DFT results

With r2SCAN-D4/SMD//B3LYP-D4, we obtain for Mo-O bond breaking by HF(aq) plus H3O⁺(aq) in MoO3 modeled as a MoO2(OH)-OMoO2OH cluster (3 further explicit waters, etchant at 1 mol/L, its parts already together, a path on which the metal first binds the new group) (remark: this method missed its lab check; no saddle was found, so a constrained structure stands in for it; includes the metal's uptake of water; the metal may hold too few waters; forms with a further bridge, which can be much lower, were left out) a Gibbs free energy of TS3 (Mo-O bond cleavage) relative to the separated reactants at 25 °C of 20.5 kJ/mol.

With LC-ωPBE-D3(BJ)/SMD//B3LYP-D4, we obtain for the aqueous cleavage of the Si-O bond of Si(OH)3-OC(O)CH3 (a cluster model of deposited SiO2) by HF (3 further explicit waters, etchant at 1 mol/L, associative path) (remark: this method missed its lab check; in ωB97M-V/SMD it lies below a neighboring minimum, so is no barrier from that side) a Gibbs energy of the third activated complex (breaking of the Si-O bond and transfer of H) minus that of the separated reactants at 25 °C of 7.4 kJ/mol.

Calculations on the cleavage of the Si–O bond in the Zr silicate model cluster SiF3-OZr(OH)3 by aqueous H3PO4 (3 further explicit waters, etchant at 1 mol/L, associative path) with ωB97M-V/C-PCM//B3LYP-D4 (remark: this method missed its lab check; no saddle was found, so a constrained structure stands in for it; includes the metal's uptake of water; the metal may hold too few waters; forms with a further bridge, which can be much lower, were left out) yield a Gibbs free energy of TS3 (Si-O bond cleavage) relative to the separated reactants at 25 °C of -17.3 kJ/mol.

With LC-ωPBE-D3(BJ)/SMD//B3LYP-D4, we obtain for water-induced Si–N bond scission in aqueous SiF3-N(CH3)SiH3 (a molecular model of SiCN) (3 further explicit waters, in pure water, associative path) (remark: this method missed its lab check; no saddle was found, so a constrained structure stands in for it) a Gibbs free energy of TS3 (Si-N bond cleavage) relative to the separated reactants at 25 °C of -11.2 kJ/mol.

Calculations on NH3-assisted hydrolysis of the Si–N bond in the silicon nitride cluster model SiH(OH)2-NHSiH3 in aqueous solution (3 further explicit waters, etchant at 1 mol/L, associative path) with LC-ωPBE-D3(BJ)/SMD//B3LYP-D4 (remark: this method missed its lab check; in ωB97M-V/SMD it lies below a neighboring minimum, so is no barrier from that side) yield a Gibbs free energy of TS3 (Si-N bond cleavage) relative to the separated reactants at 25 °C of 23.9 kJ/mol.

Calculations on the aqueous Hf(OH)3-OHf(OH)3 + HF2⁻ reaction (Hf–O cleavage, HfO2 cluster model) (2 further explicit waters, etchant at 1 mol/L, a path on which the metal first binds the new group) with LC-ωPBE-D3(BJ)/SMD//B3LYP-D4 (remark: this method missed its lab check; includes the metal's uptake of water; the metal may hold too few waters; forms with a further bridge, which can be much lower, were left out) yield a ΔG(isolated reactants → TS3) at 25 °C with the Hf-F bond forming in TS3 of -98.5 kJ/mol.

With r2SCAN-D4/SMD//B3LYP-D4, we obtain for Si–N bond cleavage in SiF3-N(CH3)2 (a cluster model of SiCN) by H3PO4 in aqueous solution (3 further explicit waters, etchant at 1 mol/L, associative path) (remark: this method missed its lab check; in ωB97M-V/SMD it lies below a neighboring minimum, so is no barrier from that side) a Gibbs energy ΔG of transition state 3 (hydrogen transfer step) with respect to infinitely separated reactants at 25 °C of -74.6 kJ/mol.

With PBE0-D3(BJ)/SMD//B3LYP-D4, we obtain for the aqueous cleavage of the Si-O bond of Si(OSi(OH)3)F2-OSi(OH)3 (a cluster model of SiO2) by water (helped by H3PO4) (3 further explicit waters, etchant at 1 mol/L, associative path) (remark: this method missed its lab check; in ωB97M-V/SMD it lies below a neighboring minimum, so is no barrier from that side) a Gibbs energy ΔG of transition state 3 (hydrogen transfer step) with respect to infinitely separated reactants at 25 °C of 29.0 kJ/mol.

Calculations on cleavage of the SiHF-Si back bond (the Si-Si bond) by aqueous F⁻ and NH4⁺ on an edge of a ten-atom Si cluster capped with H, representing a Si(100) face (3 further explicit waters, etchant at 1 mol/L, its parts already together, associative path) with LC-ωPBE-D3(BJ)/SMD//B3LYP-D4 (remark: this method missed its lab check; in ωB97M-V/SMD it lies below a neighboring minimum, so is no barrier from that side) yield a ΔG(isolated reactants → TS3) at 25 °C with the Si-O bond forming in TS3 of 79.5 kJ/mol.

With r2SCAN-D4/SMD//B3LYP-D4, we obtain for the aqueous InF2(H2O)-OIn(OH)2(H2O) + HF2⁻ reaction (In–O cleavage, In2O3 cluster model) (3 further explicit waters, etchant at 1 mol/L, a path on which the metal first binds the new group) (remark: this method missed its lab check; in ωB97M-V/SMD it lies below a neighboring minimum, so is no barrier from that side; includes the metal's uptake of water; the metal may hold too few waters; forms with a further bridge, which can be much lower, were left out) a TS3 Gibbs energy vs. free reactants (2 H transfers, 25 °C) of -87.4 kJ/mol.

Calculations on In–O bond cleavage in InF2(H2O)-OIn(OH)2(H2O) (a cluster model of In2O3) by H2O2 in aqueous solution with the reagent's O–O bond left intact (3 further explicit waters, etchant at 1 mol/L, a path on which the metal first binds the new group) with ωB97M-V/SMD//B3LYP-D4 (remark: this method missed its lab check; a structure keeps a stray imaginary mode; includes the metal's uptake of water; the metal may hold too few waters; forms with a further bridge, which can be much lower, were left out) yield a Gibbs free energy of TS3 (In-O bond cleavage) relative to the separated reactants at 25 °C of -24.2 kJ/mol.

With r2SCAN-D4/SMD//B3LYP-D4, we obtain for aqueous-phase Sn–O bond scission in the SnO2 cluster model Sn(OH)3-OSn(OH)3 by HO2⁻ without O–O cleavage in the anion (3 further explicit waters, etchant at 1 mol/L, a path on which the metal first binds the new group) (remark: this method missed its lab check; no saddle was found, so a constrained structure stands in for it; includes the metal's uptake of water; the metal may hold too few waters; forms with a further bridge, which can be much lower, were left out) a Gibbs free energy of TS3 (Sn-O bond cleavage) relative to the separated reactants at 25 °C of -114.4 kJ/mol.